## Sr14Sn3P12 (R3, No. 146)
r²SCAN+rVV10 results
stiffness coefficient c15: 0.8 GPa

## Pd3Ag2Au3 (Immm, No. 71)
r2SCAN results
stiffness coefficient c11: 185 GPa
stiffness coefficient c12: 137 GPa
stiffness coefficient c13: 136 GPa
stiffness coefficient c22: 187 GPa
stiffness coefficient c23: 126 GPa
stiffness coefficient c33: 188 GPa